First-principles data

According to r²SCAN on r²SCAN+rVV10 geometries, one HF molecule in low-density amorphous SiO₂ (lowest-energy site in one cell, centered 2.7 Å from the nearest atom of the pristine glass, shortest contact H–O 1.76 Å) (remark: not checked against measurements; the glass is a bond-switching model) has a solution energy (from the free gas, negative if bound) of -0.34 eV.